Simulation summary

Experimentally, ZrO2 (monoclinic, P21/c) has a mean surface energy of 3.4 J/m² (surface enthalpy, anhydrous surface, averaged over facets, calorimetry on nanoparticles).
Q: What does DFT (PBE) give for the (100) surface plane of polar orthorhombic zirconia (film thickness 5.3 Å) (remark: doubtful: the cells may differ in a second way, such as a distortion that only some of them made, so their differences needn't come from the stated change)?
A: The surface energy is 1.00 J/m2.

Q: What does rigid-ion Morse (force field) give for SrCa3O4 (strontium calcium oxide) (space group #12) (remark: without LO-TO splitting)?
A: The highest zone-center phonon frequency is 534 cm-1.

Task: estimate the r²SCAN+rVV10 result for the (100) surface plane of AgCuAl intermetallic (space group #44) (film thickness 4.5 Å) (remark: doubtful).
Answer: density of states within about 0.2 eV of the Fermi level 0.379 states/eV per atom

Task: estimate the DFT (PBE) result for Sb substituting for As (next to 3 Hf and 6 Ru) in Hf3Ru3As2P (space group P3) (1 in 6) (remark: doubtful: it includes the strain energy of another functional's geometry).
Answer: substitution energy 1.10 eV